Computed values

ordered Hg0.5Zn0.5Te (I-42d) by HSE06 → calculated band gap Eg 0.96 eV
Cs2TlMnCl6 (Fm-3m), (110) surface, 7.5 Å film by HSE06 → calculated band gap Eg 1.52 eV
Ge2Hf2NiPt (Cm) by r²SCAN → calculated band gap Eg 0.86 eV
B3GaN3P (P3m1) by WC → calculated band gap Eg 0.53 eV
BeI3Rb (C2/m) by HISS → calculated band gap Eg 5.31 eV
LaCo2Ga5 (Immm), (100) surface, 6.0 Å film by HSE06 → calculated band gap Eg 0.00 eV
K2W2O7 (P21/c), (010) surface, 20.6 Å film by HSE12s → calculated band gap Eg 3.84 eV
Ir4Sc3Ti (P4/mmm), (110) surface, 8.7 Å slab by PBEsol → calculated band gap Eg 0.00 eV
Cs2RuF2IBr3 (Fmm2) by HSE06 → calculated band gap Eg 2.30 eV
F2TlV (R-3m), (11-20) surface, 6.5 Å slab by HSE06 → calculated band gap Eg 0.00 eV
Ag6Mg8Sn (R-3) by HSE06 → calculated band gap Eg 0.00 eV
Au3Bi2In2 (C2/m), (001) surface, 5.7 Å slab by HSE12s → calculated band gap Eg 0.00 eV
CHf2Rh6 (Fm-3m), (111) surface, 18.3 Å slab by HSE06 → calculated band gap Eg 0.00 eV
Cd5SSeTe3 (Pm) by HSE06 → calculated band gap Eg 1.09 eV
Ag2SSiTe2 (Cmc21) by MN12-SX → calculated band gap Eg 1.51 eV
Ga3PSb2 (P3m1), (11-20) surface, 6.3 Å film by PBEsol (remark: doubtful: the gap is so narrow that the bands may be crossed or inverted) → calculated band gap Eg 0.11 eV